crystal, space group, system, method, remark, result, experiment
Mo2IrGe2, "P4/mbm, tetragonal", cell parameters taken from Ti2IrGe2, MS0, -, computed energy band gap 0.0 eV, -
In7PAs4Sb2, "R3m, rhombohedral", -, PET-MAD-S 1.6 (machine-learned potential), without LO-TO splitting, highest-frequency Γ mode without LO–TO splitting 311 cm⁻¹, -
Mo2CrNiN, P4/mmm, -, DFT-PBEsol, -, density of states within about 0.2 eV of the Fermi energy 1.044 states/eV per atom, -
YInCl6, "C2/m, monoclinic", -, rev-vdW-DF2, -, median optical excitation energy 8.194 eV; E − E(C2 ordering) -4.254 meV atom⁻¹, -
nitrogen (N), "Immm, orthorhombic", under 6 GPa, HSE06+BSE, -, binding energy Eb of the lowest-energy direct exciton 4.523 eV; energy of the lowest optically active exciton 7.379 eV; n(589 nm) with excitonic effects 1.576, N2 (solid) at ambient pressure: refractive index = 1.22 (4 K)
RbAsF4, "C2, monoclinic", -, DFT-PBEsol, -, cell parameter a 8.003 Å; lattice parameter b 4.722 Å; cell length c 6.479 Å; crystallographic density Dx 3.455 g/cm^3; average distance from each atom to its closest neighbor 2.013 Å; angle between the a and c axes of the conventional cell 111.9 degrees, -
MnRu2Ga, "R-3m, rhombohedral", -1.5% isotropic strain within the (10-10) plane, HSE12s, -, total magnetic moment per atom 0.1 μ_B/atom, -
BaCa3Mg4P4H4, "I4mm, tetragonal", -, vdW-DF2, -, computed energy band gap 1.4 eV, -
wurtzite InSb, P63mc, at 1 GPa, DFT-r2SCAN, -, crystallographic density Dx 5.697 g/cm^3; average distance from each atom to its closest neighbor 2.817 Å; smallest separation between any indium atom and another atom 2.817 Å, InSb (F-43m) at ambient pressure: density = 5.77 g/cm³ (300 K)
Ag3CuS2, "I4_1/a, tetragonal", -0.8% isotropic strain within the (001) plane, DFT-PBEsol, -, strong-absorption onset (α = 10 μm⁻¹) 1.663 eV; optical reflectance for 589 nm light 41.73 %; n(589 nm) 4.108; n(193 nm) 1.727; Im(ñ) at 193 nm 1.728, -
TiSn2Te6, "R-3, rhombohedral", R3 atomic arrangement with 33% mixed pairs, rev-vdW-DF2, -, cell volume per atom 30 Å³ per atom, -
ZrAgAl, "P-62m, hexagonal", -, DFT (LDA), -, density of states within about 0.2 eV of the Fermi energy 0.420 states/eV per atom, -